First-principles data

D03 Ni3Sn by r²SCAN → root-mean-square Fermi velocity 5.16 10⁵ m/s, plasma frequency along a 5.99 eV, plasma frequency along b 5.99 eV, plasma frequency along c 5.99 eV
Ag1 Al3 (space group Pm-3m, #221) by r²SCAN → root-mean-square Fermi velocity 14.97 10⁵ m/s, plasma frequency along a 10.51 eV, plasma frequency along b 10.51 eV, plasma frequency along c 10.51 eV
Ba3 Ca4 Ru1 (space group C2/m, #12) by r²SCAN → root-mean-square Fermi velocity 2.04 10⁵ m/s, plasma frequency along a 1.35 eV, plasma frequency along b 1.62 eV, plasma frequency along c 1.06 eV
B2 LuIr by r²SCAN → root-mean-square Fermi velocity 5.67 10⁵ m/s, plasma frequency along a 3.96 eV, plasma frequency along b 3.96 eV, plasma frequency along c 3.96 eV
Ba2 Hf1 O6 Ta1 (space group Fm-3m, #225) by r²SCAN → root-mean-square Fermi velocity 5.69 10⁵ m/s
Ir2Ga3 (space group P-4c2) by r²SCAN → root-mean-square Fermi velocity 3.43 10⁵ m/s
N1 Sb2 Ti6 (space group P-3m1, #164) by r²SCAN → root-mean-square Fermi velocity 1.93 10⁵ m/s, plasma frequency along a 2.41 eV, plasma frequency along b 2.41 eV, plasma frequency along c 2.53 eV
Ge2 Sn1 Te4 (space group R-3m, #166) by r²SCAN → root-mean-square Fermi velocity 5.33 10⁵ m/s, plasma frequency along a 3.86 eV, plasma frequency along b 3.86 eV, plasma frequency along c 3.71 eV
B2 zirconium cobalt (space group Pm-3m, #221) by r²SCAN → root-mean-square Fermi velocity 5.64 10⁵ m/s, plasma frequency along a 5.11 eV, plasma frequency along b 5.11 eV, plasma frequency along c 5.11 eV
ordered Hf0.5Zr0.5N (space group P4/mmm, #123) by r²SCAN → root-mean-square Fermi velocity 10.72 10⁵ m/s, plasma frequency along a 8.96 eV, plasma frequency along b 8.96 eV, plasma frequency along c 9.06 eV
Ca4 Li1 Tl3 (space group R-3m, #166) by r²SCAN → root-mean-square Fermi velocity 5.56 10⁵ m/s, plasma frequency along a 3.24 eV, plasma frequency along b 3.24 eV, plasma frequency along c 3.35 eV
Se4 Sn1 Ta2 (space group R-3m, #166) by r²SCAN → root-mean-square Fermi velocity 4.37 10⁵ m/s, plasma frequency along a 3.99 eV, plasma frequency along b 3.99 eV, plasma frequency along c 2.42 eV